Computed values

RPBE//r2SCAN+rVV10 predicts that the reaction C6H13S* → C6H12 + SH* at a full inhibitor layer of hexanethiol (bound by HexSH → C6H13S* + ½ H2; 6.1 per nm²) on clean (111) surface of copper (1.48 nm² cell) (remark: r2SCAN+rVV10 missed its lab check on layers' densities and losses) has a reaction energy with products at infinite separation of -0.57 eV.

r2SCAN+rVV10 predicts that atomic S adsorbed on fluorinated monoclinic HfO2(-111), with 18.3 F per nm² (coverage 0.76 per nm²) (remark: the surface is metastable, as it has a lower form; a bond of the surface opens) has an energy cost of deforming the surface to its adsorbed geometry of 2.66 eV, a ΔE_int of the deformed adsorbate and slab of -3.76 eV, a nonlocal dispersion contribution to the adsorption energy of 0.04 eV, an adsorption-induced change in zero-point energy of 0.05 eV and a highest adsorbate harmonic frequency of 769 cm-1.